Computed values

Formula  Symmetry  Case  Method  Remark  Result  experiment
iron cobalt silicide FeCoSi₄  Imma  -  r2SCAN  -  N(E) within ~0.4 eV of EF 0.545 states/eV per atom; ΔE relative to the R3̄m configuration 2.158 meV/atom  -
ordered ZrS₀.₂₅Se₁.₅Te₀.₂₅  Pm  -  LDA  -  N(E) within ~0.4 eV of EF 0.403 states/eV per atom  -
strontium molybdenum oxide Sr₃Mo₂O₇  I4/mmm  cell parameters taken from Sr₃V₂O₇  r2SCAN  -  N(E) within ~0.4 eV of EF 0.340 states/eV per atom  -
HfTiCu2Ge2  Cmcm  -  r2SCAN  -  N(E) within ~0.4 eV of EF 0.339 states/eV per atom  -
ordered Hf₀.₁₂₅Ti₀.₈₇₅Si₀.₈₇₅Ge₀.₁₂₅  Pm  at 3 gigapascals  WC  -  N(E) within ~0.4 eV of EF 0.394 states/eV per atom  -
palladium sulfide PdS₂  Pbca  -0.8% isotropic strain within the (010) plane  PBE+D3(BJ)  doubtful  N(E) within ~0.4 eV of EF 0.205 states/eV per atom  -
thorium boride ThB₁₂  Fm3̄m  -  PBEsol  -  N(E) within ~0.4 eV of EF 0.129 states/eV per atom; G_Hill 212.7 GPa; Young's modulus E in the Hill approximation 491.8 GPa; C11 476.1 GPa; C12 119.3 GPa; C44 239.2 GPa  -
Au-In-Sn compound Au₂In₆Sn  P3̄m1  33% unlike-species pairs, P3m1 ordering  PBE  doubtful  N(E) within ~0.4 eV of EF 0.345 states/eV per atom  -
NiPtAg2Ru4  P4/mmm  on the lattice of NiPtAg2Cu4  PBEsol  -  N(E) within ~0.4 eV of EF 1.271 states/eV per atom  -
TaV2WO8  Cmm2  on the lattice of TaNb2WO8  PBE  -  N(E) within ~0.4 eV of EF 0.409 states/eV per atom; DOS spin polarization near EF 32.82 %; largest local magnetic moment (spin contribution) 1.657 Bohr magnetons  -
PbSi2S  Cm  at 3 GPa  LDA  -  N(E) within ~0.4 eV of EF 0.276 states/eV per atom  -
AgPtCu2Al8  C222  -  PBE  doubtful  N(E) within ~0.4 eV of EF 0.342 states/eV per atom  -
HfTi2NbO8  Cmmm  -  PBE  doubtful  N(E) within ~0.4 eV of EF 0.367 states/eV per atom; DOS spin polarization near EF 10.69 %  -
ordered WSe₀.₅Te₁.₅  Pm  [010] axis strained uniaxially by +1.5%  r2SCAN+D3(BJ)  -  N(E) within ~0.4 eV of EF 0.221 states/eV per atom; energy relative to the unstrained structure 2.119 meV/atom; longitudinal stress in uniaxial tension (+) or compression (−) 1.754 GPa  -
Co2SiO4  Fd-3m  +0.8% biaxial strain in the (110) plane  PBEsol  -  N(E) within ~0.4 eV of EF 0.552 states/eV per atom; DOS spin polarization near EF -99.31 %; largest local magnetic moment (spin contribution) 2.535 Bohr magnetons; energy relative to the unstrained structure 1.235 meV/atom; direction-averaged in-plane stress σip (positive for tension) 2.654 GPa  unstrained Co2SiO4 (olivine, Pnma): ordered moment = 3.37 μB (single crystal, for Co, 2.5 K, Co2 site (x,1/4,z), total moment, single-crystal neutron diffraction)
ordered W₀.₃₇₅Mo₀.₆₂₅N  P3m1  [0001] axis strained uniaxially by +0.8%  PBEsol  -  N(E) within ~0.4 eV of EF 0.380 states/eV per atom; energy relative to the unstrained structure 1.286 meV/atom; longitudinal stress in uniaxial tension (+) or compression (−) 5.575 GPa  -